Simulation summary

Compound & Symmetry & Method & Formation energy [eV/atom] \\
\hline
Heusler TiRu$_2$Al & Fm$\bar{3}$m & MACE-MPA-0 (machine-learned potential) & -0.78 \\